rev-vdW-DF2 gives N in a subsurface interstice of ferromagnetic Co(0001) (weakest-bound N at 10.5 atoms/nm² (5/cell), most stable subsurface site at depth ≤ 2.15 Å, others still adsorbed) (remark: metastable, as a structure with another adatom moved lies lower) a greatest distance moved by a host atom under the combined influence of the cell's N atoms of 0.59 Å and an energy cost of the host-lattice distortion caused by all N atoms in the cell together of 1.50 eV. r2SCAN+rVV10 gives the etch step (*N)2(*NH)SiCl + HCl(g) + H2O(g) → (*N)(*NH)SiCl2 + *NH + H2O(g) (HCl breaking the Si-N back bond (to *N), with H2O as the proton's relay) on β-Si3N4(0001) with a mixed termination of 6.0 NH and 6.0 Cl per nm² (periodic slab with a lateral area of 1.50 nm²) a ΔZPE for co-adsorption of both molecules prior to reaction of 0.12 eV. RPBE on rescaled r2SCAN geometries gives cleavage fracture on a (001) plane decorated with As_Si substitutional defects in MoSi2 (moly disilicide) (space group I4/mmm) (C11b-type structure, As coverage 2.44 nm⁻² (1 per 4 in-plane primitive cells), neutral supercell, cut across a 1.33 Å interplanar gap, both faces Si-terminated) (remark: not checked against measurements) a change in rigid work of separation per As atom relative to the pure crystal of -1.54 eV, a critical stress σc for rigid cleavage, estimated at the r²SCAN peak-stress opening of 29.4 GPa and a relative shift of the maximum traction from the pure-crystal value, estimated at the opening of maximum traction in r2SCAN of -8.6 %. HSE06 hybrid DFT predicts that interstitial H near the SiO2/Si0.5Ge0.5(001) interface, with Si0.5Ge0.5 strained to match Si (on the a-SiO2 side, 5.4 Å from interface 1, bonds: 1 O at charge +1, 1 Si at charge -1) (remark: one site in one model; its depth differs with its charge) has a total spin moment in charge state +1 of 0.00 μB, a closest-neighbor bond length of the H atom, to O, charge state +1 of 1.031 Å and an IAO atomic charge of H for the defect in charge state +1 of 0.41 e. optB88-vdW//rev-vdW-DF2 gives CH3NH2(ads) → CH2NH2(ads) + H(ads) on Al-terminated Ni2Al3(10-11) (remark: the same calculation in rev-vdW-DF2 missed its lab check) a forward activation barrier from the adsorbed reactant of 1.42 eV and an apparent activation energy relative to the gas-phase reactant of 0.09 eV. HSE06 hybrid DFT predicts that C on O's site with added H near the interface of amorphous Al2O3 on bixbyite In2O3(001) (0.4 Å into the amorphous Al2O3 from interface 1) (remark: one site in one model; the defect moves or rebonds away from this site) has a total spin moment in charge state +4 of 1 μB and a largest atomic Hirshfeld spin population, on C, charge state +4 of 0.55 μB. DD-r2SCAN predicts that a P_Si center in sinoite (disilicon dinitride oxide) (total spin moment of 1 μB in the -2 charge state and 0 μB in the -3 charge state, with a metastable structure in the -2 charge state) (remark: it has rearranged away from the named sites; one charge is never the lowest (negative U); such values missed their lab check) has a photoluminescence linewidth at 0 K for recombination of a valence-band hole with the defect in charge state -3 of 0.58 eV. r2SCAN with semicore states gives an O atom (bonded to 2 In and 2 Zn at 2.00 to 2.26 Å) in amorphous phase of In-Ga-Zn-O with 2:1:3 cation stoichiometry (pristine, quenched model 4) (remark: such values missed their lab check; a learned potential made the glass) an oxygen-17 quadrupolar coupling C_Q of 2.33 MHz. HSE06 hybrid DFT gives interstitial H in amorphous In-Sn-Zn oxide (In:Sn:Zn = 4:1:1) (150-atom sample no. 4, Fermi level at the conduction band minimum, against ½H2) (remark: a learned potential made the glass; not checked against measurements; the trap may ionise in a larger cell; includes a lasting rearrangement of the glass) a formation energy of a hydroxyl with two nearby trapped electrons at the most stable site in charge state -1 of 0.52 eV. r2SCAN+rVV10//rev-vdW-DF2 predicts that the reaction Pt(CH3)3(Cp)* → Pt(CH3)3* + (Cp)* on Pt(111) (remark: the same calculation in rev-vdW-DF2 missed its lab check; only an estimate, as no saddle converged) has a forward activation barrier from the adsorbed reactant of 0.49 eV and an apparent activation energy relative to the gas-phase reactant of -1.17 eV. r2SCAN+rVV10 predicts that the ligand transfer F* + Al(C2H5)3 → C2H5* + AlF(C2H5)2, which hands C2H5 to a top Al atom (originally bonded to 2 O and 2 F) on fluorinated α-Al2O3(0001), with 10.2 F per nm² (1.37 nm² cell) (remark: not checked against measurements; the starting site has a lower form) has an energy of the most strongly bound state found relative to the separated reactants of -2.63 eV and a reaction energy from the most stable bound state found to the separated products of 2.13 eV. harmonic transition-state theory on r2SCAN+rVV10//rev-vdW-DF2 predicts that RuO(CH2CHCHCH2)(ads) → RuO(ads) + CH2CHCHCH2(ads) on Ru(10-15) (remark: the same calculation in rev-vdW-DF2 missed its lab check on barriers) has a log10 kb (s⁻¹ per site, unit coverages) at 300 °C of 4.7.